Simulation summary

According to r²SCAN, amorphous Si63Mg24La13 oxynitride with 38% N (remark: a learned potential made the glass) has a calculated electronic gap counting tail states of 3.388 eV.
At the HSE06 level, a-Si21.4Al14.3O64.3 (remark: a learned potential made the glass) shows a calculated electronic gap counting tail states of 5.740 eV.
At the HSE06 level, a-Al22Mg11.4Ti4.1Si3.3O59.2 (remark: a learned potential made the glass) shows a calculated electronic gap counting tail states of 5.030 eV.
At the HSE06 level, a-Al13.1Ta11.7Si8.7O66.4 (remark: a learned potential made the glass) shows a calculated electronic gap counting tail states of 4.901 eV.
At the HSE06 level, a-Si14.1Al13.4Sc9Mg2.8O52.8N7.9 (remark: a learned potential made the glass) shows a calculated electronic gap counting tail states of 4.501 eV.
According to HSE06, a-Sr26Si16.6Ta2.2O36.5N18.8 (remark: a learned potential made the glass) has a calculated electronic gap counting tail states of 3.403 eV.
According to HSE06, a-Si21.1Y10.4Sc4.3O64.2 (remark: a learned potential made the glass) has a calculated electronic gap counting tail states of 5.762 eV.
At the HSE06 level, a-Si27.3Sr7.3Ta3.9O41.2N20.3 (remark: a learned potential made the glass) shows a calculated electronic gap counting tail states of 3.812 eV.
At the r²SCAN level, a-Si17.1La9.7Sr6.7Ti3.7O62.8 (remark: a learned potential made the glass) shows a calculated electronic gap counting tail states of 3.711 eV.
At the HSE06 level, a-Si23.6Al13.3O54.9N8.2 (remark: a learned potential made the glass) shows a calculated electronic gap counting tail states of 4.911 eV.
At the HSE06 level, a-Si29.9La4.7Al1.8O51.5N12.1 (remark: a learned potential made the glass) shows a calculated electronic gap counting tail states of 4.808 eV.
At the HSE06 level, amorphous Si86Ta14 oxide (remark: a learned potential made the glass) shows a calculated electronic gap counting tail states of 5.754 eV.